| crystal | space group | system | functional | remark | result |
|---|---|---|---|---|---|
| Ta2VO6 | P42/mnm | (100) surface, 9.5 Å film | r2SCAN+rVV10 | not the ground state | magnetization M 0.33 μ_B/atom |
| kaolinite (H4Al2Si2O9) | - | 2D sheet, 1 layer | HSE06+D3 | doubtful | VBM depth below vacuum 9.58 eV |
| BaPdCl4 | Pbcn | Sb_Pd defect, 1 in 4 | r2SCAN | - | M_tot per cell 1 Bohr magnetons; largest on-site spin moment 0.689 Bohr magnetons |
| MnIr3 | P63/mmc | - | PBEsol | not the ground state | density of states within about 0.4 eV of the Fermi energy 1.026 states/eV per atom; spin polarisation of the electronic states near the Fermi level 39.48 %; polycrystalline shear modulus in the Voigt-Reuss-Hill approximation 165.7 GPa; E_Hill 423.7 GPa; elastic stiffness constant C11 584.0 GPa; elastic stiffness constant C12 174.8 GPa |
| PbMn2Br6 | - | Cl substituting for Br (next to 3 Mn) in a sheet, 1 in 18 | PBEsol | - | VBM depth below vacuum 5.95 eV |
| Al3B3N3SbP2 | P31m | - | RPA@r2SCAN | - | enthalpy of formation -0.69 eV/atom |
| BaGa2Se4 | Cccm | P_Se defect (site 1 of 2), 1 in 16 | r2SCAN+D3(BJ) | - | M_tot per cell 1 Bohr magnetons; largest on-site spin moment 0.449 Bohr magnetons |
| Ru | Fm-3m | (110) surface, 4.0 Å film | AM05 | - | density of states within about 0.2 eV of the Fermi energy 1.560 states/eV per atom |
| Si2S3Se | Cm | Cl_S defect (site 2 of 3), 1 in 24 | PET-OMat-S+D3(BJ) (machine-learned potential) | - | substitution energy E_sub 0.48 eV |
| Pt4Ni5 | I4/mmm | (100)-oriented surface, 15.6 Å film | PBEsol | - | γ_surf 2.48 J/m2 |
| MnAu6Cd2 | C2/m | - | PET-OMat-S (machine-learned potential) | not the ground state | polycrystalline shear modulus in the Voigt-Reuss-Hill approximation 22.09 GPa; E_Hill 61.97 GPa; highest Gamma-point phonon wavenumber of the calculated cell 149.3 cm^-1; νH 0.403; polycrystalline longitudinal elastic wave velocity vl 3.024 km/s; transverse wave speed cT in a polycrystalline solid 1.221 km/s |
| CuIn | P6/mmm | (10-10)-oriented surface, 6.1 Å film | PBEsol | - | WF 4.17 eV |